Simulation summary

When a (010) slab of dipotassium pentaselenide (K2Se5) (C2/m) (12.4 Å slab) is calculated with HSE06 hybrid DFT, the ⟨dNN⟩ is 2.631 Å, the slab thickness d between the centres of the outermost atoms is 12.22 Å and the smallest interatomic separation is 2.327 Å.
We ran HSE06 hybrid DFT on a (100) slab of Mg2BaO3 (Immm) (7.1 Å slab) and found that its ⟨dNN⟩ is 2.079 Å, its slab thickness d between the centres of the outermost atoms is 5.431 Å and its smallest interatomic separation is 1.942 Å.
When a (100)-cut slab of CoIr4Ru4 (about 8 Å thick, orientation given in the ordered crystal's axes, with rhodium in place of the outermost iridium) is calculated with GGA-PBEsol, the ⟨dNN⟩ is 2.540 Å, the geometric thickness (center to center of the outermost atoms) is 6.428 Å and the separation between a replacement atom and the closest atom in the rest of the thin film is 2.530 Å.
When a (11-20) slab of AlAuNb (P6_3/mmc) (6.6 Å slab) is calculated with r2SCAN meta-GGA, the ⟨dNN⟩ is 2.685 Å, the slab thickness d between the centres of the outermost atoms is 4.736 Å and the smallest interatomic separation is 2.578 Å.
When a (10-10) slab of GaIn2Mg3Ca3 (P-62m) (20.6 Å slab) is calculated with r2SCAN meta-GGA, the ⟨dNN⟩ is 3.015 Å, the slab thickness d between the centres of the outermost atoms is 19.24 Å and the smallest interatomic separation is 2.813 Å.
When the (110) surface of HfPdCu (I4mm) (14.3 Å film) is calculated with r2SCAN meta-GGA, the ⟨dNN⟩ is 2.702 Å, the slab thickness d between the centres of the outermost atoms is 11.96 Å and the smallest interatomic separation is 2.631 Å.
We ran GGA-PBEsol on a (110) slab of Ni4Fe3Mn3 (P4/mmm) (3.5 Å slab) and found that its ⟨dNN⟩ is 2.400 Å, its slab thickness d between the centres of the outermost atoms is 2.165 Å and its smallest interatomic separation is 2.279 Å.
We ran r2SCAN meta-GGA on the (100) surface of In4SbTe3 (I4/mmm) (12.3 Å film) and found that its ⟨dNN⟩ is 3.018 Å, its slab thickness d between the centres of the outermost atoms is 9.972 Å and its smallest interatomic separation is 2.934 Å.
When a (101) slab of RhLaBa2 (P4/nmm) (4.0 Å slab) is calculated with r2SCAN meta-GGA, the ⟨dNN⟩ is 3.053 Å, the slab thickness d between the centres of the outermost atoms is 2.741 Å and the smallest interatomic separation is 2.674 Å.
We ran GGA-PBEsol on a (100) slab of Pt2CoHf (I4/mmm) (3.9 Å slab) and found that its ⟨dNN⟩ is 2.561 Å, its slab thickness d between the centres of the outermost atoms is 2.041 Å and its smallest interatomic separation is 2.546 Å.
We ran r2SCAN meta-GGA on a (110) slab of Al3AgY4 (P4/mmm) (7.5 Å slab) and found that its ⟨dNN⟩ is 3.082 Å, its slab thickness d between the centres of the outermost atoms is 5.292 Å and its smallest interatomic separation is 2.958 Å.
We ran r2SCAN meta-GGA on a (001) slab of BiPtSe (P2_13) (12.9 Å slab) and found that its ⟨dNN⟩ is 2.628 Å, its slab thickness d between the centres of the outermost atoms is 11.51 Å and its smallest interatomic separation is 2.527 Å.
We ran r2SCAN meta-GGA on a (100) slab of Ga3ZnCa (I-4m2) (8.3 Å slab) and found that its ⟨dNN⟩ is 2.660 Å, its slab thickness d between the centres of the outermost atoms is 6.817 Å and its smallest interatomic separation is 2.507 Å.
When a (010) slab of Sr2ZnPBi (P2_1/m) (4.5 Å slab) is calculated with HSE06 hybrid DFT, the ⟨dNN⟩ is 2.561 Å, the slab thickness d between the centres of the outermost atoms is 2.640 Å and the smallest interatomic separation is 2.210 Å.
We ran r2SCAN meta-GGA on a (100) slab of SnRu2U2 (P4/mbm) (7.5 Å slab) and found that its ⟨dNN⟩ is 2.674 Å, its slab thickness d between the centres of the outermost atoms is 5.755 Å and its smallest interatomic separation is 2.618 Å.
We ran r2SCAN meta-GGA on a (010) slab of Hg2CdTe3 (Cc) (20.7 Å slab) and found that its ⟨dNN⟩ is 2.811 Å, its slab thickness d between the centres of the outermost atoms is 19.04 Å and its smallest interatomic separation is 2.771 Å.
When a (001) slab of Mo2WNbC2 (P2_1) (6.1 Å slab) is calculated with r2SCAN meta-GGA, the ⟨dNN⟩ is 2.077 Å, the slab thickness d between the centres of the outermost atoms is 4.596 Å and the smallest interatomic separation is 2.017 Å.
We ran GGA-PBEsol on a (101) slab of CoTi2 (I4/mmm) (11.3 Å slab) and found that its ⟨dNN⟩ is 2.446 Å, its slab thickness d between the centres of the outermost atoms is 10.23 Å and its smallest interatomic separation is 2.303 Å.
When a nanosheet of Y2GeCl2 (R-3m) (3 monolayers) is calculated with HSE06+D3, the ⟨dNN⟩ is 2.820 Å, the geometric thickness (center to center of the outermost atoms) is 25.15 Å and the mean interlayer spacing ⟨d⟩ is 9.409 Å.
We ran r2SCAN meta-GGA on the (110) surface of Sc4GeTe4 (C2/m) (3.8 Å film) and found that its ⟨dNN⟩ is 2.723 Å, its slab thickness d between the centres of the outermost atoms is 3.708 Å and its smallest interatomic separation is 2.601 Å.
When a (001)-cut slab of CrHfP (approximately 8 Å thick, with Zr on the outermost Hf sites) is calculated with GGA-PBEsol, the ⟨dNN⟩ is 2.458 Å, the geometric thickness (center to center of the outermost atoms) is 6.157 Å and the separation between a replacement atom and the closest atom in the rest of the thin film is 2.634 Å.
We ran r2SCAN meta-GGA on a (110) slab of Zn4IrY5 (P4/mmm) (9.9 Å slab) and found that its ⟨dNN⟩ is 2.936 Å, its slab thickness d between the centres of the outermost atoms is 7.565 Å and its smallest interatomic separation is 2.777 Å.
When a (110) slab of Ag2GeTe3 (Cmc2_1) (13.2 Å slab) is calculated with HSE06 hybrid DFT, the ⟨dNN⟩ is 2.617 Å, the slab thickness d between the centres of the outermost atoms is 11.83 Å and the smallest interatomic separation is 2.484 Å.
When a (100) slab of Ir2NbTiY (I-4m2) (8.6 Å slab) is calculated with r2SCAN meta-GGA, the ⟨dNN⟩ is 2.580 Å, the slab thickness d between the centres of the outermost atoms is 6.549 Å and the smallest interatomic separation is 2.370 Å.